At the DD-r2SCANH with spin-orbit coupling level, Zn2(NH2)F3 (space group Cm) shows a calculated band gap Eg of 7.5 eV.
According to HSE, Ba3Te2O9 (space group P63/mmc, no. 194) has a calculated band gap Eg of 4.7 eV.
According to HSE, MoSnO4 (space group P213, no. 198) has a calculated minimum direct band gap of 3.96 eV.
According to HSE, Mn2Ba2OSe2F2 (space group I4/mmm, no. 139) has a calculated band gap Eg of 2.7 eV.
At the r2SCAN+rVV10 level, ZrSiS (space group P4/nmm, no. 129) shows a solar-weighted absorptance of a planar surface of 54 %, a negative of the ratio of the real to the imaginary part of the permittivity at 633 nm of 0.00, a 633 nm reflectivity of 44 %, a visible light transmittance of a film 10 nm thick of 29 %, a difference in %R between polarizations (λ = 633 nm) of 2 points and an intermediate-to-maximum principal plasma frequency ratio of 1.
According to HSE, Nb3Pb2CsO10 (space group P4/mmm, no. 123) has a calculated band gap Eg of 2.5 eV.
At the r²SCAN level, PtHfSi (space group F-43m, no. 216) shows a heat of formation of -1.1 eV per atom.
At the anisotropic Eliashberg theory in r2SCAN level, Zn3CuNb2 (space group R-3m, no. 166) shows an anisotropic Migdal–Eliashberg critical temperature Tc calculated with r²SCAN of 0.2 K.